First-principles data

[LDA] ordered ScTe0.25Se0.75 in Pm-3m, no. 221 (remark: doubtful: it includes the strain energy of another functional's geometry): energy of mixing ΔE_mix (reference states: ScSe and ScTe, both in space group Fm-3m) = 52.09 meV per atom